DFT results

Q: What does DFT (r2SCAN) give for Ho5Tl3 [P63/mcm]?
A: The volume per atom is 28 Å3/atom.